First-principles data

HSE06 on r2SCAN geometries gives an O atom (bonded to 4 In; to 4 In and 1 Zn without the defect; 3.49 Å from the defect) at interstitial H (charge -1; as H on metal; nearest metals Zn at 1.6 Å, Zn at 1.8 Å, In at 2.7 Å, Zn at 3.2 Å and Zn at 3.6 Å) in amorphous InGaZnO4 generated with a cooling rate of 270 K/ps (remark: such values missed their lab check; a learned potential made the glass; the structure isn't a minimum in HSE06; usually not the lowest form at this charge) a ¹⁷O NMR quadrupolar coupling parameter C_Q of 6.31 MHz.